Computed values

- orthorhombic magnesium nickel oxide MgNi2O3 (Cmmm, no. 65): PBEsol+DMFT calculated band gap 0.83 eV
- cubic perovskite KTaO3, +2% biaxial strain parallel to (110), zero out-of-plane strain: HSE06 calculated band gap 3.35 eV; vs lab value: unstrained KTaO3 (perovskite, cubic, Pm-3m): band gap 3.62 eV (286 K, second of two analyses, Faraday effect)
- tetragonal copper mercury titanium sulfide Cu2HgTiS4 (I-42m, no. 121): r2SCAN0 calculated band gap 2.10 eV
- monoclinic Na2VS2F (C2/m, no. 12), under 16 GPa pressure: HSE06 (remark: doubtful: it relaxed to a cell whose proportions differ from the given one's by over 8%) calculated band gap 1.27 eV